First-principles data

1. tetragonal LaLuAl2O6 (I-42m, no. 121): PBE conduction-band effective mass 0.76 m_0
2. SnGeHf2O6, two-dimensional (2D) nanosheet, biaxial in-plane strain ε = +1.5%: r2SCAN conduction-band effective mass 1.07 m_0
3. SnWO5 (Pm), +3% shear strain between [001] and [010]: PBEsol (remark: doubtful: the cells may differ in a second way, such as a distortion that only some of them made, so their differences needn't come from the stated change) conduction-band effective mass 0.55 m_0
4. rhombohedral InAl4Sb5 (R3m, no. 160), 2 GPa: vdW-DF2 (remark: doubtful) conduction-band effective mass 0.09 m_0
5. orthorhombic La2LuAl3O9 (Cmmm, no. 65): LAK conduction-band effective mass 0.53 m_0
6. orthorhombic Ge2N2O (Imm2, no. 44), +3% strain along the [010] axis, no transverse cell relaxation: PBE conduction-band effective mass 0.33 m_0
7. tetragonal PbAl2ZrO6 (P4/mmm, no. 123), in the BaAl2ZrO6 lattice: r2SCAN conduction-band effective mass 0.75 m_0
8. orthorhombic Pb2ZrTiO6 (PZT 50/50) (Amm2, no. 38), +1.5% isotropic strain within the (001) plane: PBEsol (remark: doubtful) conduction-band effective mass 0.46 m_0
9. rhombohedral YIn2AlO6 (R3, no. 146): PBE conduction-band effective mass 0.29 m_0
10. rhombohedral Pb2ZrSnO6 (R3m, no. 160): revTPSS conduction-band effective mass 0.33 m_0
11. SnGe3Si2N8 (Pm), +3% shear strain between [001] and [010]: PBE+D3 conduction-band effective mass 0.29 m_0
12. monoclinic HfZrGe2O8 (C2/m, no. 12), uniaxial [010] strain of +1.5%: r2SCAN conduction-band effective mass 0.35 m_0
13. ZnSiN2 (R3m): PBE+D3(BJ) conduction-band effective mass 0.23 m_0
14. Ge2Si3 (R-3m): optB88-vdW conduction-band effective mass 0.27 m_0
15. Sn2HfSiO8 (P2): PBEsol conduction-band effective mass 0.32 m_0
16. monoclinic YIn3N4 (C2/m, no. 12): PBEsol conduction-band effective mass 0.11 m_0
17. monoclinic YGa5N6 (P2/m, no. 10): LAK conduction-band effective mass 0.22 m_0
18. rhombohedral Sn2WSiO8 (R3m, no. 160), 1 GPa: WC conduction-band effective mass 0.57 m_0
19. Mg6ZnO7 (R-3m), -2.25% biaxial strain in the (10-10) plane: PBEsol conduction-band effective mass 0.45 m_0
20. monoclinic Sn2OH2 (C2/m, no. 12): PBE+D2 conduction-band effective mass 0.70 m_0
21. monoclinic Cd4S3Te (Cm, no. 8): PBEsol conduction-band effective mass 0.09 m_0
22. monoclinic Li5SbO5 (C2/m, no. 12), uniaxial [001] strain of +3%: PBE conduction-band effective mass 0.52 m_0
23. monoclinic In2GaAl2Sb5 (Cm, no. 8), -4.5% isotropic strain within the (001) plane: r2SCAN conduction-band effective mass 0.15 m_0
24. wurtzite magnesium selenide: WC conduction-band effective mass 0.19 m_0
25. tetragonal Ba3ZrTi2O9 (P4mm, no. 99), uniaxial [100] strain of +2.4%: PBEsol conduction-band effective mass 0.65 m_0
26. rhombohedral InGaO3 (R-3, no. 148), -0.5% isotropic strain within the (0001) plane: PBEsol conduction-band effective mass 0.18 m_0
27. trigonal CdZnSSe (P3m1, no. 156), -0.75% isotropic strain within the (0001) plane: PBEsol+D3(BJ) conduction-band effective mass 0.10 m_0
28. monoclinic CuGaW2O8 (P2, no. 3): PBE conduction-band effective mass 1.54 m_0
29. tetragonal BeO (beryllia) (P42/mnm, no. 136): r2SCAN conduction-band effective mass 0.58 m_0
30. MoSSe, two-dimensional (2D) nanosheet, uniaxial strain of +0.75% in the sheet plane, transverse to the shortest primitive vector: PBE conduction-band effective mass 0.50 m_0
31. W2S3Se, two-dimensional (2D) nanosheet: GFN1-xTB (tight binding) conduction-band effective mass 0.41 m_0
32. Sn3SiC4 (P-43m), -0.8% biaxial strain in the (001) plane: PBE+D3 conduction-band effective mass 0.49 m_0